Computed values

Calculations on Si₂GeC in P6₃mc, No. 186 (+4.5% (0001) biaxial strain, out-of-plane dimension fixed) with r2SCAN+SOC (remark: doubtful: it includes the strain energy of another functional's geometry) yield a strain-induced change in total energy of 59.65 meV/atom. With MACE-MPA-0 (machine-learned potential), we obtain for ordered NiS₀.₅Se₀.₅ in R3̄m, No. 166 a c44 of 53.36 GPa, a ν_H of 0.336, a longitudinal sound speed in the polycrystalline material of 5.007 km s⁻¹, a polycrystalline transverse sound velocity of 2.490 km s⁻¹ and an elastic Debye temperature θ_D of 343.1 K. Calculations on Al₁₀CoTi₅ in P4mm, No. 99 with PBEsol yield a density of states within about 0.4 eV of the Fermi energy of 0.558 states/eV per atom. With LAK, we obtain for Zr₂ScKO₆ in Amm2, No. 38 a volume of 14.4 A^3/atom. Calculations on Pt₃Ir₃Hf₂B₂ in P4mm, No. 99 with MACE-MPA-0 (machine-learned potential) yield an enthalpy of formation of -0.59 eV/atom. Calculations on FeS (ferrous sulfide) in P6₃/mmc, No. 194 with CHGNet 0.3.0 (machine-learned potential) (remark: without LO-TO splitting) yield a highest Γ-point phonon frequency of 275 cm^-1. With vdW-DF, we obtain for ordered HgSe₀.₅Te₀.₅ in R3̄m, No. 166 (cell parameters taken from Cd₂SeTe) a density of states within about 0.2 eV of the Fermi energy of 0.610 states/eV per atom and a mean Fermi velocity ⟨v_F⟩ of 4.810 10⁵ m/s. With PET-OMat-S (machine-learned potential), we obtain for ordered ZnSe₀.₅Te₀.₅ in Pmn2₁, No. 31 (Pm configuration, 50% heteroatomic pairs) a volume of 26.5 A^3/atom. Calculations on Pt₂SrPbO₆ in P6̄m2, No. 187 with r²SCAN yield a crystal density of 9.107 g/cm^3, an average nearest-neighbour interatomic distance of 2.172 angstrom, an a-axis lattice constant of 5.443 angstrom, a lattice constant c of 5.551 angstrom and an average distance from the Pb site to its 6 nearest neighbors of 2.722 angstrom. With SevenNet-0 (machine-learned potential), we obtain for CdPbSe₂ in R3̄m, No. 166 (remark: without LO-TO splitting) a highest Γ-point phonon frequency of 162 cm^-1. Calculations on TaN in Fm-3m (on the lattice of CrN) with SevenNet-0 (machine-learned potential) (remark: without LO-TO splitting) yield a highest Γ-point phonon frequency of 644 cm^-1. Calculations on PbTiBa₂O₆ in P4/mmm, No. 123 with MACE-MPA-0+D3(BJ) (machine-learned potential) (remark: without LO-TO splitting) yield a highest Γ-point phonon frequency of 669 cm^-1.